First-principles data

compound; case; theory; remark; log k (base 10, k in s⁻¹) for the surface reaction from the adsorbed state at 250 °C
amorphous SiO2 with 4.1 OH/nm²; "reaction O-H* + Hf(OtBu)4 → O-Hf(OtBu)3* + tBuOH (Hf(OtBu)4 = tetrakis(tert-butoxo)hafnium) at a full inhibitor layer of butylphosphonic acid (bound by BuPO3H2 + OH* → PC4H10O3* + H2O; 3.4 per nm²), 1.45 nm² supercell, gas pressure 10 Pa"; transition-state theory on optB88-vdW//r²SCAN+rVV10; "not checked against measurements; crowded by its periodic images; from a constrained structure, not a true saddle; one patch of a glass that a learned potential made; other bonds change too; the slab has a lower form; with estimated vibrations"; -58.1
amorphous HfO2 with 6.7 OH/nm²; "reaction O-[C3H9Si]* + Hf(MeCp)2Me(OMe) → O-Hf(MeCp)2(OMe)* + [C3H9Si]Me (Hf(MeCp)2Me(OMe) = methoxo(methyl)bis(methylcyclopentadienyl)hafnium) at a full inhibitor layer of (dimethylamino)trimethylsilane (bound by SiMe3(NMe2) + H* → SiC3H9* + C2H7N; 2.5 per nm²), less one molecule per cell,, 1.19 nm² supercell, gas pressure 10 Pa"; transition-state theory on HSE06-D3(BJ)//r²SCAN+rVV10; "not checked against measurements; an unconfirmed saddle; one patch of a glass that a learned potential made; with estimated vibrations"; -21.1
clean W(110) surface; "reaction [C3H8N]* + HfCp(NMe2)3 → NMe2* + [C3H8N]Hf(C5H5)(NMe2)2* (HfCp(NMe2)3 = (cyclopentadienyl)tris(dimethylamido)hafnium) at a full inhibitor layer of trimethylamine (bound by NMe3 → C3H8N* + ½ H2; 3.4 per nm²), 1.48 nm² supercell, gas pressure 10 Pa"; transition-state theory on rev-vdW-DF2//r²SCAN+rVV10; "not checked against measurements; from a constrained structure, not a true saddle; with estimated vibrations"; -23.1
β-Si3N4(0001) with 6.0 OH and 6.0 NH per nm²; reaction O-H* + Ru(cymene)(chd) → O-Ru(chd)(cymene·H)* (Ru(cymene)(chd) = (1,3-cyclohexadiene)(p-cymene)ruthenium), 1.50 nm² cell, gas at 10 Pa; transition-state theory on HSE06-D3(BJ)//r²SCAN+rVV10; "r2SCAN+rVV10 missed its lab check on sticking probabilities; a lower path may exist; the saddle may be that of another motion; the slab has a lower form; with estimated vibrations"; -4.2